Within HSE06, an adatom of Ni on free-standing monolayer 2H-WS2 is found to have a most stable charge state for EF at midgap of 0.00 e, a most positive thermodynamically stable charge of 1 e and a lowest thermodynamically stable charge state of 0.00 e.

Within r2SCAN+rVV10, In on S's site in free-standing monolayer 2H-MoS2 is found to have a most stable charge state for EF at midgap of 0.00 e.

Si_i (intralayer) in free-standing monolayer 2H-WSe2 was studied in r2SCAN+rVV10, where its most stable charge state for EF at midgap equals 0.00 e.

Within r2SCAN+rVV10, (O_Te–V_Te) pair, both in one Te plane, in free-standing trigonal-prismatic (2H) monolayer MoTe2 is found to have a most stable charge state for EF at midgap of 0.00 e.